Formula	Space group	Case	Method	Proportion of antisites at 1000 K predicted by a cluster expansion of machine learning interatomic potential energies [%]	Ordering energy from an MLIP-based cluster expansion [meV per atom]
V₂Au₆AlC (vanadium gold aluminum carbide)	P2/m	pair: Al Au	PET-OMATPES, in a cluster expansion on structures that the potential relaxed and DFT didn't	85.7	-7